Computed values

* cubic Zn3GaN4 [P-43m, cubic]: DFT-PBEsol bulk modulus B 156 GPa
* tetragonal ordered Hf1.5Ti1.5Fe2Ni [I4/mmm, tetragonal]: DFT-PBEsol bulk modulus B 185 GPa
* trigonal Na2ThCl6 [P-31m, trigonal]: rVV10 bulk modulus B 14 GPa
* InHf2Ti [P4/mmm]: DFT-HSE06 bulk modulus B 108 GPa
* trigonal MgSrAu2Zn2 [P-3m1, trigonal]: PET-OMat-S (machine-learned potential) bulk modulus B 55 GPa
* orthorhombic BeHgCdTe3 [Imm2, orthorhombic]: MACE-MPA-0 (machine-learned potential) bulk modulus B 43 GPa
* orthorhombic Ti2TaAl3 [Cmmm, orthorhombic]: DFT-PBEsol bulk modulus B 135 GPa
* trigonal NaRhS2 [P-3m1, trigonal]: SevenNet-0 (machine-learned potential) bulk modulus B 64 GPa